Formula	Space group	Functional	Energy of formation [eV per atom]
praseodymium tin sulfide (Pr2SnS5)	Pbam, orthorhombic	DFT-r2SCAN	-1.69